{"compound": "O at an interstitial site in amorphous In-Zn oxide (In:Zn = 1:5 at. ratio)", "system": "charge -1, with O bonded to Zn at 1.91 Å, In at 2.15 Å, In at 2.15 Å", "method": "r²SCAN", "remark": "a learned potential made the glass; a lower form of another sort isn't counted", "Bader charge on that O atom [e]": -0.97}